We ran optB88-vdW//rev-vdW-DF2 on the dissociation of adsorbed SiCl₄ into adsorbed SiCl₃ and Cl on CH₂CHCH₂-precovered Co/Si-terminated CoSi(100) (3.4 CH₂CHCH₂/nm²) (in-plane cell area 1.17 nm²) (remark: the same calculation in rev-vdW-DF2 missed its lab check on clean surfaces' barriers; the layer rearranges into a higher form than its reference, and a lower one may exist) and found that its reaction barrier measured from the adsorbed reactant is 0.97 eV and its apparent activation barrier, referenced to the gas-phase reactant is 0.42 eV.
When a Ga atom (bonded to 4 O at 1.84 to 1.87 Å) in a-Ga-Zn-O (cation ratio Ga:Zn = 2:1) (no defects, quench #8) is calculated with HSE06 on r2SCAN geometries (remark: such values missed their lab check; a learned potential made the glass), the NQCC C_Q for Ga-71 is 14.4 MHz.
When oxygen vacancy with incorporated hydrogen near the interface between amorphous Al₂O₃ and the amorphous SiO₂ beneath it (0.5 Å from interface 1 on the amorphous SiO₂ side) is calculated with r²SCAN (remark: one site in one model; the defect moves or rebonds away from this site; includes a wider rearrangement of the stack; not checked against measurements), the energy released on binding a free H atom, with the defect in charge state 0 both before and after is 1.47 eV and the energy released on binding a free H atom, with the defect in charge state -1 both before and after is 4.07 eV.
When brittle cleavage parallel to the (100) crystallographic plane of cadmium selenide (space group F4̄3m, No. 216) (stepped fracture surface, lateral cell size 6.13 Å by 6.13 Å) is calculated with PBEsol on rescaled r2SCAN geometries (remark: not checked against measurements; may be of another magnetic state; may depend on the slab's thickness), the relaxed work of separation W_sep for the lowest-energy structure found with r2SCAN (both surfaces combined) is 0.879 J/m2.
When an O atom (bonded to O and Si of the surface) of adsorbed atomic O on low (α) cristobalite SiO₂(101) with 4.9 Si-H per nm² (0.61 nm⁻² coverage) is calculated with r2SCAN ΔSCF on r2SCAN+rVV10 geometries (remark: its lab check passed, but had no case like this; at best metastable, as a reacted form is lower; a bond of the surface opens; less sure, as electrons probably drifted into a level that the hole pulls down), the O 1s binding energy (referenced to the vacuum level of the adsorbate-free surface, calibrated to one measured line) is 538.76 eV, the binding energy offset of the oxygen 1s photoemission peak from the substrate's own peak is 1.03 eV and the final-state (screening) contribution to the O 1s binding energy shift from the substrate line is -0.47 eV.
When interstitial Ar in Al4Sb3As (space group P-43m) (an ordered alloy, in the growth that favours it most, with chemical potentials relative to the elements of 0 eV for Ar) is calculated with r2SCAN+rVV10 with HSE06 band edges (remark: a lower state may be missing; not checked against measurements), the defect formation energy ΔH_D,q (q = +2, E_F = E_V) is 3.59 eV, the defect formation energy ΔH_D,q (q = +1, E_F = E_V) is 3.87 eV, the defect formation energy ΔH_D,q (q = 0, E_F = E_V) is 3.23 eV and the defect formation energy at mid-gap is 3.23 eV.
We ran dielectric-dependent r2SCAN hybrid on r2SCAN geometries on B_Al at the As core of the perfect 60° dislocation in aluminum arsenide (space group F4̄3m, No. 216) (Burgers vector 1/2⟨110⟩, line along ⟨110⟩, glide plane (111), core structure: glide set, with a 5/7 ring and a single period, one defect per 16.1 Å of line) (remark: the same calculation in r2SCAN missed its lab check in Si) and found that its dislocation binding energy of the defect with charge 0, positive if attractive is 0.64 eV.
When one impact of a neutral 25 eV Ar atom on Si(100)-(2×1), with one OH and one H on each dimer, and every OH on the same side of the row (incident along the normal, aimed at a point 0.1 Å from the highest Si atom, on a line that passes 0.97 Å from H 2.0 Å above the top and 0.73 Å from O 1.5 Å above the top, slab at 0 K, depths below the host's highest atom, negative above it) is calculated with r2SCAN molecular dynamics (remark: one trajectory, not a mean), the distance from the projectile to the nearest atom at 1.2 fs is 2.98 angstrom, the distance from the projectile to the nearest atom at 7.1 fs is 2.38 angstrom, the distance from the projectile to the nearest atom at 13 fs is 1.87 angstrom, the distance from the projectile to the nearest atom at 20.3 fs is 1.71 angstrom, the distance from the projectile to the nearest atom at 21.4 fs is 1.70 angstrom and the distance from the projectile to the nearest atom at 29.2 fs is 2.13 angstrom.
When a Zn atom (bonded to 4 O; 3.56 Å from the defect) at an O vacancy holding one H (charge +1; as H on metal; the missing O was bonded to 1 In and 2 Ga; nearest metals Ga at 1.7 Å, Ga at 2.2 Å, In at 2.3 Å, In at 3.0 Å and Zn at 3.4 Å) in amorphous InGaZnO_x (In/Ga/Zn molar ratio 2/1/1) is calculated with r²SCAN (remark: not checked against measurements; a learned potential made the glass; without the cell's charged background, about 0.2 eV higher per unit of positive charge; with the core hole its sign may differ), the initial-state Zn 1s core-level shift (CLS) from the mean Zn binding energy in the defect-free film is -0.23 eV and the Zn 1s binding energy shift in the initial-state approximation, relative to the same atom without the defect is 0.02 eV.
When an O atom (bonded to 4 Zn; 2.88 Å from the defect) at an O vacancy (charge +2; the missing O was bonded to 1 Ga and 3 Zn; nearest metals Zn at 2.0 Å, Zn at 2.5 Å, Zn at 2.8 Å, Zn at 2.8 Å and Ga at 3.0 Å) in amorphous InGaZnO_x (In/Ga/Zn molar ratio 1/3/6) is calculated with r²SCAN (remark: such values missed their lab check; a learned potential made the glass; includes a lasting rearrangement of the glass), the ¹⁷O quadrupole coupling C_Q (eQV_zz/h) is -3.26 MHz and the electric field gradient asymmetry parameter is 0.38.
When Sc in place of one Ti atom 1.8 Å below the Si-terminated C54-TiSi2(111) surface (axes a < b < c) is calculated with r2SCAN+rVV10 on rescaled rev-vdW-DF2 geometries (remark: the same calculation in rev-vdW-DF2 missed its lab check on pure metals; the clean surface is partly reconstructed), the E_f(Sc_Ti) with respect to solid Sc and Ti is 0.03 eV and the energy of the impurity at this site relative to the same kind of site 4.7 Å deep (negative means more stable here) is -0.76 eV.
We ran optB88-vdW//rev-vdW-DF2 on the reaction Al(CH3)2(Cp)* → Al(CH3)2* + (Cp)* on Al-terminated D023-ZrAl3(110) (remark: the same calculation in rev-vdW-DF2 missed its lab check; the barrier may be far too high, as the path may not begin at the reactant's lowest pose) and found that its reaction barrier measured from the adsorbed reactant is 0.40 eV and its apparent activation barrier, referenced to the gas-phase reactant is -0.98 eV.